We ran r2SCAN ΔSCF on r2SCAN+rVV10 geometries on a surface Ni atom (bonded to 4 Si, and to S of the adsorbate; 0.2 Å above the adsorbate-free surface's top heavy atom) beside reacted SF6 (split into F3S (on Ni) and 3 × F (on Si)) on clean NiSi(010) surface (indexed in Pnma with b as the shortest axis) (adsorption density 0.89 nm⁻²) (remark: its lab check passed, but had no case like this; the thin slab distorts; the surface is metastable, as it has a lower form; its calibration, in a metal, may not carry over; other products may be lower) and found that its core-level Ni 2p3/2 binding energy (from the Fermi level, calibrated to one measured line) is 854.15 eV.
When a surface Ni atom (bonded to 6 Al and 4 Ni, and to Ti of the adsorbate; 0.1 Å below the adsorbate-free surface's top heavy atom) beside intact adsorbed TiBr4 on pristine NiAl (110) facet (adsorption density 1.08 nm⁻²) is calculated with RPBE ΔSCF on r2SCAN+rVV10 geometries (remark: its lab check passed, but had no case like this), the core-level Ni 2p3/2 binding energy (from the Fermi level, calibrated to one measured line) is 853.38 eV and the core-level Ni 2p3/2 binding-energy shift (relative to the substrate's own line) is 0.51 eV.